Calculated properties

compound, space group, system, theory, remark, result
Rb2CaBrClI2, Immm, -, r2SCAN+D3(BJ), -, cell volume per atom 39.3 Å3/atom
SnCGeSi5, "Pmm2, No. 25", -, mBEEF, -, cell volume per atom 18.9 Å3/atom
KAg2SbSe3S, "Cm, No. 8", -, DFT (PBEsol), doubtful: the gap is so narrow that the bands may be inverted, conduction-band effective mass 0.12 m₀
Ti2VSi2, "P4/mbm, No. 127", -1% uniaxial strain along [110], LDA (VWN), -, "near-Fermi-level density of states (DOS, window half-width ≈ 0.2 eV) 0.554 states/eV per atom"
WC-type hafnium monosulfide, "P-6m2, No. 187", -, DFT (PBEsol), -, E_form -1.66 eV atom⁻¹
LuZrN2, "R-3m, No. 166", -, r2SCAN meta-GGA, -, cell volume per atom 12.5 Å3/atom
BaLaCuS2Se, "Cmcm, No. 63", -, DFT (PBEsol), without LO-TO splitting, maximum zone-center phonon frequency (no LO-TO splitting) 264 cm^-1
Cu3Sc3SeS5, "P31m, No. 157", -, SOGGA, doubtful: it relaxed to a cell whose proportions differ from the given one's by over 8%, E_form -1.08 eV atom⁻¹